Calculated properties

| compound | symmetry | case | method | result | measured |
|---|---|---|---|---|---|
| Sb2AlAs3 | I-4m2, No. 119 | - | LAK | electronic DOS in a window of about ±0.2 eV centered on the Fermi energy 0.331 states/eV per atom | - |
| lithium manganese(III) oxide (LiMnO2) | P-1, No. 2 | (001) biaxial strain, ε = -1.5% | PBE | a-axis length 2.756 Å; b lattice parameter 3.057 Å; c 5.099 Å; density ρ 4.215 g cm⁻³; mean nearest-neighbour distance 1.949 Å; minimum first-shell coordination distance d_min of Li 2.072 Å | unstrained LiMnO2 (orthorhombic, Pmmn): density 4.2 g/cm³ |